Calculated properties

HSE06@PBE predicts that 3C-SiC (biaxial ε∥ = +1%, (110) plane) has a calculated min. direct gap of 5.611 eV. Measurements on unstrained SiC (cubic, F-43m) find a smallest direct gap of 6.0 eV (300 K).

PBEsol predicts that IrHg₂ (P4/mmm) (remark: without LO-TO splitting) has a maximum zone-center phonon frequency (no LO-TO splitting) of 188 cm^-1.

PET-OMAD-S (machine-learned potential) predicts that SrMg2Sb2 (C2/m) has a Debye temperature (elastic) of 260.3 K.

PBEsol predicts that Lu3InP (Pm-3m) has a N(E) within ~0.2 eV of EF of 0.363 states/eV per atom, a VRH shear modulus G of 45.93 GPa, a modulus of elasticity (Hill average) of 113.7 GPa, a stiffness matrix element C11 of 194.3 GPa, a stiffness matrix element C12 of 11.05 GPa and a stiffness matrix element C44 of 27.79 GPa.

MACE-MPA-0 (machine-learned potential) gives TiTaNb2 (P4mm) a stiffness matrix element C44 of 6.83 GPa, a Poisson's ratio (Hill) of 0.456, a longitudinal sound velocity vl (polycrystalline) of 3.970 km s⁻¹, a polycrystalline transverse sound velocity of 1.128 km s⁻¹ and a Debye temperature (elastic) of 146.2 K.

r2SCAN predicts that RuW₂MoC₄ (Pmm2) has an enthalpy of formation of 0.0 eV per atom.

GFN1-xTB (tight binding) gives ordered In₀.₅Ga₀.₅N (P-4m2) (-2.4% uniaxial strain parallel to [001]) a total energy per atom referenced to zero strain of 1.840 meV/atom and a σ (uniaxial, tension positive) of -1.630 GPa.

HSE06 gives TiSiC₂ (P-4m2) a calculated energy gap of 1.1 eV.